First-principles data

Q: What does HSE06 give for Pr2Ta2O7Cl2 (C2/m) (remark: 4f levels left out)?
A: The calculated energy band gap is 4.78 eV.

Q: What does r2SCAN give for the lithium cobalt iron oxide Li₃Co₂Fe₂O₈ (C2/m, no. 12)?
A: The net magnetic moment μ is 0.20 μ_B/atom.

Q: What does r2SCAN give for 2H-LiTaSe2 (P63/mmc)?
A: The formation energy per atom is -1.15 eV atom⁻¹.

Q: What does r²SCAN+U give for Fe3O5 (P-1)?
A: The site magnetic moment (max.) is 3.88 μB, the volume magnetization μ0M is 0.57 T, the unsigned degree of spin polarisation at EF is 100 % and the lowest energy among non-FM spin configurations, referenced to FM is -142.7 meV per magnetic atom.